First-principles data

The gallium–gallium complex (Ga_Sn–Ga_Sn) in rutile stannic oxide (space group P42/mnm, No. 136) (charge -1, spin 1/2, about Cs symmetry, nucleus: Sn with 6 O at 2.05 to 2.09 Å, 3.76 Å from the atom with the most spin) was studied in r²SCAN on HSE06 geometries (remark: the isotropic part lacks core polarization), where its isotropic ¹¹⁹Sn hyperfine coupling a equals 19.3 MHz and its axial ¹¹⁹Sn hyperfine coupling b (A∥ = a + 2b) equals -0.39 MHz.